Within PBEsol, the band of the Si-H stretch of SiH2 bonded to two O (2 modes per cell) at the reacting site after the step O-H* + O-SiH3* → (O)2SiH2* + H2 (earlier: SiH3(NiPr2) binds at O-H and loses NiPr2 as HNiPr2) on amorphous SiO2 with 4.1 OH per nm² (1.5 nm² cell) (remark: not checked against measurements; one small patch, and a learned potential made the glass; the product may have lower forms) is found to have a surface-normal component of the infrared intensity per cell of 56 km/mol.
The band of the Si-Si stretch of SiH3 bonded to Si (mixed with the motion of the slab's own bonds; one mode per cell) at the reacting site after the step Si2H6(g) → SiH3* + SiH3* (at neighbouring atoms of two dimers in one row (bare Si and bare Ge)) on otherwise H-passivated Si(001)-(2×1) surface (2.4 nm² per periodic cell) was studied in r2SCAN+rVV10 (remark: not checked against measurements; this method's intensities are noisy on Si and Ge, and weak ones by twofold or more; the product may have lower forms; less sure, as it couples to atoms that were held), where its surface-normal component of the infrared intensity per cell equals 0.1 km/mol.